Calculated properties

CuMg2InS4 (I-42m, #121), neutral Cu vacancy, Cu-rich by r2SCAN -> ΔEf 1.1 eV
terbium disulfide (P2_1/c, #14), neutral S vacancy, site 4e at 0.5 0.66 0.39, S-rich by r2SCAN -> ΔEf 0.5 eV